DFT results

At the r²SCAN+rVV10 level, ThSbTe in P4/nmm shows a ρ of 8.94 g/cc, an energy relative to the most stable decomposition products of -50 meV per atom, a cohesive energy (E_coh) of 5.11 eV/atom and a total DOS at the Fermi energy of 0.41 per eV per atom.